formula	symmetry	theory	remark	result
CrMnY2O6	P21/c	r2SCAN+U	-	formation energy per atom -3.1 eV atom⁻¹
AcBO3	Pnma	r²SCAN	-	ΔE_hull 0.0 meV atom⁻¹; E_coh per atom 7.01 eV atom⁻¹; density 7.01 g/cm³; SOC-corrected formation energy -3.362 eV atom⁻¹
HgCuSCl	Pbam	r2SCAN+rVV10	-	c-axis hole effective mass 0.51 m0; hole eff. mass (a direction) 9.6 m0
ordered Rb0.5Li0.5ReO4	C2/m	r²SCAN	-	computed lowest direct bandgap 4.66 eV; computed E_g (with SOC) 4.62 eV
Ta2Nb2Mo3	R-3m	r²SCAN	-	tantalum 5d occupation number per atom 4.0; tantalum 5d band centre (filled states only, Fermi level at zero) -1.92 eV; niobium 4d occupation number per atom 4.3; niobium 4d band centre (filled states only, Fermi level at zero) -1.95 eV; molybdenum 4d occupation number per atom 5.2; molybdenum 4d band centre (filled states only, Fermi level at zero) -2.13 eV
Ag3MnI2F6	C2/m	r2SCAN+U	-	DOS at E_F with SOC 0.40 per eV per atom
Ca5MnP4	Cm	r2SCAN shifted to the HSE06 gap	-	refractive index n in the crystallographic c direction at λ = 589 nm 3.32; index of refraction at 589 nm along a principal axis tilted 14° from b 3.43; index of refraction at 14° to the a-axis for a wavelength of 589 nm 3.48
TiAgF6	P-1	r²SCAN	-	net spin moment 0.0 μB/atom
Co2LaAs2	I4/mmm	r²SCAN	metallic, and in good metals electrons carry most of the heat	κ_e at room temperature (Wiedemann–Franz, PBEsol) 24 W m⁻¹ K⁻¹; Pugh's ratio B/G 1.76; longitudinal sound velocity 4.75 km/s; transverse acoustic velocity 2.70 km/s; Debye sound velocity v_D 3.01 km/s; Debye temperature 346 K; minimum lattice contribution to the thermal conductivity 0.85 W m⁻¹ K⁻¹
SbAs3	Pmmn	r²SCAN	-	antimony 5s occupation number per atom 1.8; antimony 5s band centre (filled states only, Fermi level at zero) -9.40 eV; antimony 5p occupation number per atom 2.9; antimony 5p band centre (filled states only, Fermi level at zero) -3.88 eV; arsenic 4s occupation number per atom 1.8; arsenic 4s band centre (filled states only, Fermi level at zero) -11.06 eV
PuP2S6	P42/m	r2SCAN+rVV10	-	modulus of rigidity 11.9 GPa; elastic modulus 30.6 GPa; Poisson's ratio ν 0.28; density 3.64 g/cm³; inverse volume compressibility 20.8 GPa; Ranganathan–Ostoja-Starzewski anisotropy index 2.9
SnScLa2	P4/mmm	r²SCAN	-	density of states at the Fermi level 1.22 per eV per atom
C16H12CdCl2N4O2	C2/c	r2SCAN+rVV10 shifted to the HSE06 gap	-	refractive index at 589 nm for light polarized along b 1.68; index of refraction for a-polarized light (589 nm) 1.93; refractive index along c* at a wavelength of 589 nm 2.13
AlZn3V3	P63/m	r²SCAN	-	Drude plasma frequency 1.76 eV; √⟨v_F²⟩ 1.66 ×10⁵ m/s; resistivity–mean free path product (ρλ) 28.2 ×10⁻¹⁶ Ω m²; lowest free-carrier plasma energy 1.43 eV; maximum plasma energy ħω_p 2.27 eV; electrical resistivity times electron mean free path (ρ·λ) for transport along the best axis 17.9 ×10⁻¹⁶ Ω m²
Sr5PoSe4	I4/m	r2SCAN+rVV10	-	effective mass of conduction electrons within the a–b plane 0.42 m0; electron effective mass along c 0.34 m0
PdRhSr6	C2/m	r2SCAN+rVV10	-	real part of the dielectric function at 633 nm -6.0; ε_2 at 633 nm 9.0